| Formula | System | Method | Remark | Initial-state chemical shift of the O 1s binding energy from its mean in the defect-free film [eV] | O 1s binding energy shift without final-state effects, relative to the same atom in the absence of the defect [eV] |
|---|---|---|---|---|---|
| low-density amorphous structure of InGaZnO₄ at 5.53 grams per cubic centimetre | O atom (bonded to 1 Ga and 3 Zn; 2.74 Å from the defect) at interstitial H (charge -1; as H on metal; nearest metals Zn at 1.7 Å, In at 1.9 Å, Ga at 3.1 Å, Ga at 3.4 Å and Zn at 3.4 Å) | r2SCAN meta-GGA | not checked against measurements; a learned potential made the glass; usually not the lowest form at this charge; without the cell's charged background, about 0.2 eV higher per unit of positive charge; with the core hole its sign may differ | 0.48 | -0.09 |